{"formula": "ordered Ir2Si0.5Ge0.5", "sg": "No. 31", "case": "+5.4% shear strain between [100] and [001]", "xc": "r²SCAN", "average nearest-neighbor distance ⟨dNN⟩ [Å]": 2.445, "minimum distance from Si to its nearest neighbors [Å]": 2.403, "longest Si–neighbour distance in the first coordination sphere [Å]": 2.559}
{"formula": "V2InN", "sg": "No. 194", "case": "on the lattice of Ti2InN", "xc": "GGA-PBEsol", "average nearest-neighbor distance ⟨dNN⟩ [Å]": 2.278, "average nearest-neighbor distance at the 3-coordinate V site [Å]": 2.025}
{"formula": "ordered In2SSe0.5Te1.5", "sg": "No. 44", "case": "on the lattice of Sb4S2SeTe3", "xc": "r²SCAN", "average nearest-neighbor distance ⟨dNN⟩ [Å]": 2.882, "mean radius of the first coordination shell around the indium site [Å]": 3.031}
{"formula": "Cu3Au-type Pt3Sn", "case": "+3.6% shear strain between [110] and [001]", "xc": "r²SCAN", "average nearest-neighbor distance ⟨dNN⟩ [Å]": 2.810, "minimum distance from Pt to its nearest neighbors [Å]": 2.810, "longest Pt–neighbour distance in the first coordination sphere [Å]": 2.883}
{"formula": "Rb2KAs", "sg": "No. 194", "case": "+1% biaxial strain in the (0001) plane, other dimensions held", "xc": "HSE", "average nearest-neighbor distance ⟨dNN⟩ [Å]": 3.529, "minimum distance from Rb to its nearest neighbors [Å]": 3.614, "longest Rb–neighbour distance in the first coordination sphere [Å]": 3.902}
{"formula": "Zr4TiTaN6", "sg": "No. 38", "case": "+2% biaxial strain in the (100) plane, other dimensions held", "xc": "r²SCAN", "average nearest-neighbor distance ⟨dNN⟩ [Å]": 2.249, "minimum distance from Ti to its nearest neighbors [Å]": 2.240, "longest Ti–neighbour distance in the first coordination sphere [Å]": 2.268}
{"formula": "Y5Nb2O12", "sg": "No. 12", "case": "+2% biaxial strain in the (001) plane, other dimensions held", "xc": "r²SCAN", "average nearest-neighbor distance ⟨dNN⟩ [Å]": 2.146, "minimum distance from Y to its nearest neighbors [Å]": 2.273, "longest Y–neighbour distance in the first coordination sphere [Å]": 2.468}
{"formula": "TiNb5NiPt", "sg": "Pmm2", "case": "+1.5% biaxial strain in the (100) plane, other dimensions held", "xc": "r²SCAN", "average nearest-neighbor distance ⟨dNN⟩ [Å]": 2.627, "minimum distance from Pt to its nearest neighbors [Å]": 2.836, "longest Pt–neighbour distance in the first coordination sphere [Å]": 2.927}
{"formula": "SnPbAs2", "sg": "No. 160", "case": "+2.4% shear strain between [11-20] and [1-100]", "xc": "r2SCAN+rVV10", "average nearest-neighbor distance ⟨dNN⟩ [Å]": 2.881, "minimum distance from Sn to its nearest neighbors [Å]": 2.818, "longest Sn–neighbour distance in the first coordination sphere [Å]": 2.926}
{"formula": "RbVBr6", "sg": "No. 216", "case": "+4.5% uniaxial strain along [001], other dimensions held", "xc": "HSE", "average nearest-neighbor distance ⟨dNN⟩ [Å]": 2.587, "minimum distance from V to its nearest neighbors [Å]": 2.416, "longest V–neighbour distance in the first coordination sphere [Å]": 2.429}
{"formula": "silver indium diselenide", "sg": "No. 166", "case": "+2.4% shear strain between [0001] and [11-20]", "xc": "r²SCAN", "average nearest-neighbor distance ⟨dNN⟩ [Å]": 2.764, "minimum distance from In to its nearest neighbors [Å]": 2.762, "longest In–neighbour distance in the first coordination sphere [Å]": 2.832}
{"formula": "Cr3Pd", "sg": "No. 223", "case": "on the lattice of V3Pd", "xc": "r²SCAN", "average nearest-neighbor distance ⟨dNN⟩ [Å]": 2.464, "average nearest-neighbor distance at the 14-coordinate Cr site [Å]": 2.781}
{"formula": "Zr2IrCo", "sg": "No. 166", "case": "+0.75% shear strain between [110] and [001]", "xc": "GGA-PBEsol", "average nearest-neighbor distance ⟨dNN⟩ [Å]": 2.777, "minimum distance from Co to its nearest neighbors [Å]": 2.776, "longest Co–neighbour distance in the first coordination sphere [Å]": 2.797}
{"formula": "Pt2ZnPb2", "sg": "No. 164", "case": "on the lattice of Pt2ZnGa2", "xc": "GGA-PBEsol", "average nearest-neighbor distance ⟨dNN⟩ [Å]": 2.567, "average nearest-neighbor distance at the 11-coordinate Pb site [Å]": 2.811}
{"formula": "LaVGeN", "sg": "No. 129", "case": "on the lattice of LaNiGeN", "xc": "r²SCAN", "average nearest-neighbor distance ⟨dNN⟩ [Å]": 2.106, "average nearest-neighbor distance at the 4-coordinate V site [Å]": 2.446}
{"formula": "Mn6O", "sg": "No. 162", "case": "-2.25% uniaxial strain along [11-20], other dimensions held", "xc": "r²SCAN", "average nearest-neighbor distance ⟨dNN⟩ [Å]": 1.926, "minimum distance from O to its nearest neighbors [Å]": 1.915, "longest O–neighbour distance in the first coordination sphere [Å]": 1.934}
{"formula": "Zr5W4", "sg": "I4/mmm", "case": "on the lattice of Nb5W4", "xc": "r²SCAN", "average nearest-neighbor distance ⟨dNN⟩ [Å]": 2.710, "mean radius of the first coordination shell around the zirconium site [Å]": 2.990}
{"formula": "Ni3O4", "sg": "No. 65", "case": "+3% biaxial strain in the (001) plane, other dimensions held", "xc": "r²SCAN", "average nearest-neighbor distance ⟨dNN⟩ [Å]": 1.934, "minimum distance from O to its nearest neighbors [Å]": 1.883, "longest O–neighbour distance in the first coordination sphere [Å]": 2.078}
{"formula": "PtNi7", "sg": "No. 187", "case": "on the lattice of CoNi7", "xc": "GGA-PBEsol", "average nearest-neighbor distance ⟨dNN⟩ [Å]": 2.421, "average nearest-neighbor distance at the 12-coordinate Pt site [Å]": 2.461}
{"formula": "Ti2WSn", "sg": "No. 63", "case": "+1.5% shear strain between [010] and [001]", "xc": "r²SCAN", "average nearest-neighbor distance ⟨dNN⟩ [Å]": 2.739, "minimum distance from Sn to its nearest neighbors [Å]": 2.758, "longest Sn–neighbour distance in the first coordination sphere [Å]": 3.156}
{"formula": "ZnSb2", "sg": "P-3m1", "case": "on the lattice of CdSb2", "xc": "r²SCAN", "average nearest-neighbor distance ⟨dNN⟩ [Å]": 3.035, "average nearest-neighbor distance at the 6-coordinate Zn site [Å]": 3.064}
{"formula": "MgZrZn", "sg": "No. 129", "case": "+4.5% shear strain between [100] and [001]", "xc": "r²SCAN", "average nearest-neighbor distance ⟨dNN⟩ [Å]": 2.819, "minimum distance from Mg to its nearest neighbors [Å]": 2.773, "longest Mg–neighbour distance in the first coordination sphere [Å]": 3.239}
{"formula": "Rb2Se5", "sg": "No. 12", "case": "on the lattice of K2Se5", "xc": "HSE", "average nearest-neighbor distance ⟨dNN⟩ [Å]": 2.685, "average nearest-neighbor distance at the 9-coordinate Rb site [Å]": 3.515}
{"formula": "W7Ge", "sg": "No. 139", "case": "on the lattice of V7Ge", "xc": "GGA-PBEsol", "average nearest-neighbor distance ⟨dNN⟩ [Å]": 2.564, "mean radius of the first coordination shell around the tungsten site [Å]": 2.689}
{"formula": "Mo3Ag", "sg": "Pm-3n", "case": "on the lattice of Mo3Ir", "xc": "r²SCAN", "average nearest-neighbor distance ⟨dNN⟩ [Å]": 2.561, "average nearest-neighbor distance at the 12-coordinate Ag site [Å]": 2.781}
{"formula": "BaAg2IrF8", "sg": "No. 10", "case": "+4.5% biaxial strain in the (100) plane, other dimensions held", "xc": "r²SCAN", "average nearest-neighbor distance ⟨dNN⟩ [Å]": 2.185, "minimum distance from F to its nearest neighbors [Å]": 1.947, "longest F–neighbour distance in the first coordination sphere [Å]": 3.002}
{"formula": "CoFCl", "sg": "No. 11", "case": "spins up-down-up-down", "xc": "rev-vdW-DF2", "average nearest-neighbor distance ⟨dNN⟩ [Å]": 2.122}
{"formula": "Gd3S2F4", "sg": "No. 139", "case": "+3% uniaxial strain along [001], other dimensions held", "xc": "GGA-PBEsol", "average nearest-neighbor distance ⟨dNN⟩ [Å]": 2.534, "minimum distance from Gd to its nearest neighbors [Å]": 2.348, "longest Gd–neighbour distance in the first coordination sphere [Å]": 2.828}
{"formula": "MgAl2GeO6", "sg": "No. 164", "case": "-2.4% biaxial strain in the (0001) plane, other dimensions held", "xc": "HSE06+D3", "average nearest-neighbor distance ⟨dNN⟩ [Å]": 1.801, "minimum distance from Al to its nearest neighbors [Å]": 1.680, "longest Al–neighbour distance in the first coordination sphere [Å]": 1.775}
{"formula": "BaRh2Sn", "sg": "No. 194", "case": "-3% biaxial strain in the (10-10) plane, other dimensions held", "xc": "r²SCAN", "average nearest-neighbor distance ⟨dNN⟩ [Å]": 2.772, "minimum distance from Ba to its nearest neighbors [Å]": 3.201, "longest Ba–neighbour distance in the first coordination sphere [Å]": 3.201}
{"formula": "ordered Ta0.25Nb0.75Ni2", "sg": "No. 156", "case": "+1% biaxial strain in the (10-10) plane, other dimensions held", "xc": "r²SCAN", "average nearest-neighbor distance ⟨dNN⟩ [Å]": 2.495, "minimum distance from Ta to its nearest neighbors [Å]": 2.753, "longest Ta–neighbour distance in the first coordination sphere [Å]": 3.046}
{"formula": "Ag3InSe2", "sg": "No. 155", "case": "on the lattice of Ag3AuSe2", "xc": "r²SCAN", "average nearest-neighbor distance ⟨dNN⟩ [Å]": 2.729, "average nearest-neighbor distance at the 2-coordinate In site [Å]": 2.688}